formula; symmetry; case; method; result
Sc4C2F; R-3m; (11-20) surface, 8.2 Å film; HSE; calculated energy gap 0.0 eV
TlSe-type InGaSe2; -; -; LDA; density of electronic states g(E) within roughly 0.4 eV on either side of the Fermi level 0.152 states/eV per atom